Q: What does r2SCAN molecular dynamics give for the recoil ejection of H from the surface of β-Si3N4(0001) with 6.0 Si-H and 6.0 NH per nm² (single recoil event of 4.375 eV, outermost H knocked outward at 0° to the surface normal, 1 H-Si bond to the substrate, 1.50 nm² supercell at 0 K)?
A: The peak pull-back force F<sub>max</sub>(H) is 2.90 eV/Å, the H rise at F<sub>max</sub> is 0.62 Å, the trajectory angle to the surface normal upon detachment of the hydrogen is 31 deg, the parallel kinetic energy E<sub>∥</sub> of H on clearing the surface is 0.09 eV, the slab KE as H clears the surface is 0.03 eV and the Δr<sub>max</sub> of the slab atoms as the ejected H comes clear is 0.08 Å.